Computed values

- orthorhombic SbSeI (Pnma), +1% uniaxial strain along [100]: PBEsol+D3(BJ) (remark: doubtful: it includes the strain energy of another functional's geometry) strain energy Es 2.255 meV per atom
- monoclinic Pt3Pd2Ni3Si4 (Pm), +1.5% uniaxial strain along [001], other dimensions held: MACE-MPA-0 (machine-learned potential) strain energy Es 2.456 meV per atom, applied uniaxial stress (σ > 0 for tension) 3.823 GPa
- brookite TiO2, +1.5% uniaxial strain along [010]: rigid-ion Morse (force field) strain energy Es 1.905 meV per atom, applied uniaxial stress (σ > 0 for tension) 3.773 GPa
- trirutile-type Li2TiF6, -1% uniaxial strain along [100]: DFT (PBE) strain energy Es 0.218 meV per atom, applied uniaxial stress (σ > 0 for tension) -0.603 GPa